Calculated properties

PBEsol run on Si: the Si(001) surface with 2 Ge, 1 Si and 2 H added, structure 743d64 finished: energy from the start = -1.55 eV